{"compound": "Ba2In5Ga3", "space_group": "P-4m2", "method": "r2SCAN meta-GGA", "volume [Å³ per atom]": 27.2}